DFT results

[DFT (PBEsol)] monoclinic Cu2NiSnO4 (No. 10), up-up-down-down magnetic structure: magnetic moment per atom = 0.00 μB/atom
[GW (G0W0@PBE)] cubic TiCoBi (No. 216): calculated minimum direct band gap = 1.914 eV
[HSE06+D3] ZnAl2S4 (P-3m1): CBM effective mass = 0.55 m_0
[DFT (PBEsol)] rhombohedral Cd2Ga2O5 (No. 160): ΔEf = -1.43 eV/atom